[r²SCAN with spin–orbit coupling] In2ThBr6 (C2/c), electrons: thermopower S with 1e+18 carriers/cm³ at 300 K = -653 μV K⁻¹, thermopower S with 1e+19 carriers/cm³ at 300 K = -455 μV K⁻¹, thermopower S with 1e+20 carriers/cm³ at 300 K = -262 μV K⁻¹, thermopower S with 1e+21 carriers/cm³ at 300 K = -82 μV K⁻¹
[r²SCAN with spin–orbit coupling] InAlSb2 (I-42d), holes (remark: The undoped crystal's own electrons and holes change the coefficient by 10 μV/K or more up to 10¹⁸ per cm³ at 900 K, and the second set's often at heavier doping and lower temperature too. Those values hang on the gap, and on giving electrons and holes the same relaxation time. r2SCAN usually makes a gap too narrow. HSE06 gives these bands a gap of 1.15 eV): thermopower S with 1e+18 carriers/cm³ at 300 K = 418 μV K⁻¹, thermopower S with 1e+19 carriers/cm³ at 300 K = 227 μV K⁻¹, thermopower S with 1e+20 carriers/cm³ at 300 K = 81 μV K⁻¹, thermopower S with 1e+21 carriers/cm³ at 300 K = 26 μV K⁻¹
[r²SCAN with spin–orbit coupling] BiTa7O19 (P-6c2), electrons (remark: The electrons are so heavy that they may hop rather than move in bands, which the calculation assumes): thermopower S with 1e+18 carriers/cm³ at 300 K = -642 μV K⁻¹, thermopower S with 1e+19 carriers/cm³ at 300 K = -444 μV K⁻¹, thermopower S with 1e+20 carriers/cm³ at 300 K = -246 μV K⁻¹, thermopower S with 1e+21 carriers/cm³ at 300 K = -54 μV K⁻¹
[r²SCAN with spin–orbit coupling] CaSrO₂ (I4₁/amd), electron carriers: thermopower S with 1e+18 carriers/cm³ at 300 K = -464 μV K⁻¹, thermopower S with 1e+19 carriers/cm³ at 300 K = -275 μV K⁻¹, thermopower S with 1e+20 carriers/cm³ at 300 K = -135 μV K⁻¹, thermopower S with 1e+21 carriers/cm³ at 300 K = -41 μV K⁻¹
[r²SCAN with spin–orbit coupling] Mg₂Ag₂TeO₆ (C2/m), hole transport: thermopower S with 1e+18 carriers/cm³ at 300 K = 606 μV K⁻¹, thermopower S with 1e+19 carriers/cm³ at 300 K = 408 μV K⁻¹, thermopower S with 1e+20 carriers/cm³ at 300 K = 216 μV K⁻¹, thermopower S with 1e+21 carriers/cm³ at 300 K = 67 μV K⁻¹
[r²SCAN with spin–orbit coupling] Sc₂CaS₄ (Pnma), hole transport: thermopower S with 1e+18 carriers/cm³ at 300 K = 501 μV K⁻¹, thermopower S with 1e+19 carriers/cm³ at 300 K = 304 μV K⁻¹, thermopower S with 1e+20 carriers/cm³ at 300 K = 124 μV K⁻¹, thermopower S with 1e+21 carriers/cm³ at 300 K = 42 μV K⁻¹
[r²SCAN with spin–orbit coupling] HgCu₂O₄ (I4₁/a), hole transport (remark: The undoped crystal's own electrons and holes change the coefficient by 10 μV/K or more up to 10²⁰ per cm³ at 600 K and up to 10²¹ at 900 K, and the second set's often at heavier doping and lower temperature too. Those values, of which some even have their sign reversed, hang on the gap, and on giving electrons and holes the same relaxation time. r2SCAN usually makes a gap too narrow. HSE06 gives these bands a gap of 1.58 eV): thermopower S with 1e+18 carriers/cm³ at 300 K = 671 μV K⁻¹, thermopower S with 1e+19 carriers/cm³ at 300 K = 477 μV K⁻¹, thermopower S with 1e+20 carriers/cm³ at 300 K = 286 μV K⁻¹, thermopower S with 1e+21 carriers/cm³ at 300 K = 134 μV K⁻¹
[r²SCAN with spin–orbit coupling] PtPbF₆ (R3̄m), hole transport: thermopower S with 1e+18 carriers/cm³ at 300 K = 750 μV K⁻¹, thermopower S with 1e+19 carriers/cm³ at 300 K = 552 μV K⁻¹, thermopower S with 1e+20 carriers/cm³ at 300 K = 354 μV K⁻¹, thermopower S with 1e+21 carriers/cm³ at 300 K = 157 μV K⁻¹
[r²SCAN with spin–orbit coupling] K₂GeAs₂ (Ibam), electron carriers (remark: The undoped crystal's own electrons and holes change the coefficient by 10 μV/K or more up to 10¹⁸ per cm³ at 900 K, and the second set's often at heavier doping and lower temperature too. Those values hang on the gap, and on giving electrons and holes the same relaxation time. r2SCAN usually makes a gap too narrow. HSE06 gives these bands a gap of 1.58 eV): thermopower S with 1e+18 carriers/cm³ at 300 K = -593 μV K⁻¹, thermopower S with 1e+19 carriers/cm³ at 300 K = -396 μV K⁻¹, thermopower S with 1e+20 carriers/cm³ at 300 K = -210 μV K⁻¹, thermopower S with 1e+21 carriers/cm³ at 300 K = -76 μV K⁻¹
[HSE06 with spin–orbit coupling] HgAg₂GeTe₂S₂ (Fmm2), hole transport: thermopower S with 1e+18 carriers/cm³ at 300 K = 501 μV K⁻¹, thermopower S with 1e+19 carriers/cm³ at 300 K = 308 μV K⁻¹, thermopower S with 1e+20 carriers/cm³ at 300 K = 155 μV K⁻¹, thermopower S with 1e+21 carriers/cm³ at 300 K = 55 μV K⁻¹
[r²SCAN with spin–orbit coupling] PdHg₂Rb₂Br₈ (C2/m), electron carriers: thermopower S with 1e+18 carriers/cm³ at 300 K = -668 μV K⁻¹, thermopower S with 1e+19 carriers/cm³ at 300 K = -470 μV K⁻¹, thermopower S with 1e+20 carriers/cm³ at 300 K = -270 μV K⁻¹, thermopower S with 1e+21 carriers/cm³ at 300 K = -66 μV K⁻¹
[HSE06 with spin–orbit coupling] cesium bismuthide (Cs₃Bi) (Fm3̄m), electron carriers: thermopower S with 1e+18 carriers/cm³ at 300 K = -240 μV K⁻¹, thermopower S with 1e+19 carriers/cm³ at 300 K = -88 μV K⁻¹, thermopower S with 1e+20 carriers/cm³ at 300 K = -25 μV K⁻¹
[HSE06 with spin–orbit coupling] GaInAg₂Te₂Se₂ (C2), electron carriers: thermopower S with 1e+18 carriers/cm³ at 300 K = -208 μV K⁻¹, thermopower S with 1e+19 carriers/cm³ at 300 K = -69 μV K⁻¹
[HSE06 with spin–orbit coupling] AlGaLa₂O₆ (C2/m), electron carriers: thermopower S with 1e+18 carriers/cm³ at 300 K = -424 μV K⁻¹, thermopower S with 1e+19 carriers/cm³ at 300 K = -231 μV K⁻¹, thermopower S with 1e+20 carriers/cm³ at 300 K = -74 μV K⁻¹
[HSE06 with spin–orbit coupling] AlLa₃O₆ (Cmc2₁), hole transport: thermopower S with 1e+18 carriers/cm³ at 300 K = 655 μV K⁻¹, thermopower S with 1e+19 carriers/cm³ at 300 K = 457 μV K⁻¹, thermopower S with 1e+20 carriers/cm³ at 300 K = 262 μV K⁻¹, thermopower S with 1e+21 carriers/cm³ at 300 K = 87 μV K⁻¹
[HSE06 with spin–orbit coupling] Zr₂HfCa₃N₆ (C2/m), electron carriers: thermopower S with 1e+18 carriers/cm³ at 300 K = -471 μV K⁻¹, thermopower S with 1e+19 carriers/cm³ at 300 K = -276 μV K⁻¹, thermopower S with 1e+20 carriers/cm³ at 300 K = -108 μV K⁻¹, thermopower S with 1e+21 carriers/cm³ at 300 K = -28 μV K⁻¹